Simulation summary

PBEsol run on LiOs2AgO6 (R32) finished: theoretical VBM–CBM gap = 0.00 eV
PBE+D3(BJ) run on NbReS3Se (P3m1) finished: mean atomic volume = 18.4 Å³/atom
PBEsol run on Al4N3P (P3m1) finished: DOS within ~0.2 eV of EF = 0.064 states/eV per atom, Voigt–Reuss–Hill shear modulus = 71.83 GPa, polycrystalline Young's modulus (Hill) = 186.0 GPa, elastic stiffness coefficient c11 = 249.5 GPa, elastic stiffness coefficient c12 = 97.27 GPa, elastic stiffness coefficient c13 = 97.95 GPa
PBEsol run on InGaAlAs3 (P3m1) finished: Voigt–Reuss–Hill shear modulus = 35.01 GPa, polycrystalline Young's modulus (Hill) = 88.97 GPa, elastic stiffness coefficient c11 = 116.1 GPa, elastic stiffness coefficient c12 = 40.13 GPa, elastic stiffness coefficient c13 = 34.90 GPa
EAM (force field) run on silver (P6/mmm) finished: softest optical mode frequency at q = 0 (negative if unstable) = -37.76 cm⁻¹
PBE+D3(BJ) run on antimony telluride, 2D sheet, in-plane strain: -1.5%, biaxial finished: VBM depth below vacuum = 4.69 eV
PBE0+D3(BJ)-ATM run on In3Ga3Se2STe3, sheet (remark: doubtful) finished: VBM depth below vacuum = 5.53 eV
PET-OMat-S+D3(BJ) (machine-learned potential) run on β-gallium selenide, +1.6% (0001) biaxial strain, out-of-plane dimension fixed finished: softest optical mode frequency at q = 0 (negative if unstable) = 17.36 cm⁻¹
SevenNet-l3i5 (machine-learned potential) run on InAl2GaN3Sb (P1) finished: K0 = 62 GPa
PBEsol run on CaCuO2 (P4/mmm) finished: Debye temperature from elastic constants = 562.1 K
PBEsol run on hafnium silicate (P-3m1), P = 1 GPa finished: theoretical smallest direct gap = 4.185 eV
PBEsol run on Sr2AuC (Cmcm) finished: DOS within ~0.2 eV of EF = 0.695 states/eV per atom